Computed values

Sc4InN5 (R-3m, no. 166); PET-MAD-S 1.6 (machine-learned potential); G_VRH: 143.7 GPa; VRH Young's modulus: 346.8 GPa; elastic tensor component C11: 408.3 GPa; elastic tensor component C12: 97.17 GPa; elastic tensor component C13: 87.96 GPa; elastic tensor component C33: 408.3 GPa
AlB3N2As2 (Imm2); PBE+D3(BJ); computed electronic band gap: 0.00 eV